{"formula": "triclinic C15H15N3O2S", "sg": "P-1", "xc": "r2SCAN+rVV10", "C–S nearest-neighbor distance [Å]": 1.69}